First-principles data

amorphous 2:3:1 indium-gallium-zinc oxide, Ga atom (bonded to 5 O; 2.56 Å from the defect) at interstitial H (charge -1; as a hydroxyl; nearest metals Zn at 2.5 Å, Ga at 2.5 Å, Ga at 2.6 Å, Ga at 2.8 Å and Ga at 3.2 Å) by LAK on r2SCAN geometries (remark: such values missed their lab check; a learned potential made the glass; metals trap two of the electrons, and in HSE06 such forms are almost never as stable as charge +1) => quadrupole coupling C_Q of ⁷¹Ga -7.6 MHz
amorphous InGaZnO4 of low density (4.75 g/cm³), Ga atom (bonded to 4 O at 1.83 to 1.87 Å) (the lower in coupling of 2 such), defect-free, quenched sample 6 by HSE06 on r2SCAN geometries (remark: such values missed their lab check; a learned potential made the glass) => quadrupole coupling C_Q of ⁷¹Ga 10.1 MHz